First-principles data

We ran r2SCAN meta-GGA on lithium niobium oxide (LiNbO2) in P63/mmc, hexagonal and found that its CBM effective mass is 1.66 m_0.
We ran r2SCAN meta-GGA on barium strontium bismuth oxide (Ba3SrBi4O10) in Pmc21, orthorhombic and found that its CBM effective mass is 0.56 m_0.
When a nanosheet of Sn2Mo2S5Se3 in Cm, monoclinic (1 layer) is calculated with rVV10, the CBM effective mass is 1.13 m_0.
We ran r2SCAN meta-GGA on silver indium hafnium sulfide (AgInHfS3) in Cmcm, orthorhombic and found that its CBM effective mass is 0.37 m_0.
When FrNa2SbS4 in I-42m, tetragonal is calculated with r2SCAN+rVV10 (remark: doubtful), the CBM effective mass is 0.96 m_0.
We ran r2SCAN+D3(BJ) on Hf4ZrTiS2Se10 in P1, triclinic (remark: doubtful) and found that its CBM effective mass is 0.58 m_0.
When Ca2ZnNSb in P21/m, monoclinic is calculated with r2SCAN meta-GGA, the CBM effective mass is 0.66 m_0.
We ran AM05 on Na2LiPSe4 in I-4, tetragonal and found that its CBM effective mass is 0.84 m_0.
When rubidium palladium oxide (Rb2PdO2) in Cmc21, orthorhombic is calculated with MS1, the CBM effective mass is 2.07 m_0.
We ran GGA-PBEsol on Ba2Y2TeSe3H2 in Fmmm and found that its CBM effective mass is 0.37 m_0.
When Pb4SeTe3 in P-1 is calculated with r2SCAN meta-GGA (remark: doubtful), the CBM effective mass is 0.15 m_0.
When lead strontium calcium telluride (Pb2SrCaTe4) in P2/m, monoclinic is calculated with TM, the CBM effective mass is 0.22 m_0.
We ran BEEF-vdW on radium silver tin selenide (RaAg2SnSe4) in I222, orthorhombic and found that its CBM effective mass is 0.24 m_0.
When Sc4GeO8 in C2/m, monoclinic is calculated with DFT-LDA, the CBM effective mass is 0.86 m_0.
When cesium bismuth oxide (Cs4Bi2O5) in Cm, monoclinic is calculated with HSE06 hybrid DFT (remark: doubtful: two programs disagree under PBEsol), the CBM effective mass is 1.24 m_0.
We ran r2SCAN+rVV10 on AgBSe2 in P-1, triclinic and found that its CBM effective mass is 0.36 m_0.